a free-standing (110) film of 8 cation layers cut from polar orthorhombic (Pca21) ZrO2 (polar axis c, with 5 H2O taken up on each face per 37 Å² cell) was studied in PBEsol on r²SCAN+rVV10 geometries (remark: not checked against measurements), where its formation energy relative to monoclinic P21/c bulk and gas-phase H2O at 0 K equals -238.2 meV per cation and its bulk energy of the parent phase with respect to monoclinic P21/c bulk equals 52.3 meV per cation. Within PBEsol on r²SCAN+rVV10 geometries, a slab model of the orthorhombic Pca21 Hf0.5Zr0.5O2 (010) surface (free-standing, 6 cation layers) (c as the polar axis, Hf layers alternating with Zr layers, each surface carrying 1 adsorbed H2O per 27 Å²) (remark: not checked against measurements) is found to have a formation energy relative to monoclinic P21/c bulk and gas-phase H2O at 0 K of 249.3 meV per cation and a bulk energy of the parent phase with respect to monoclinic P21/c bulk of 55.2 meV per cation.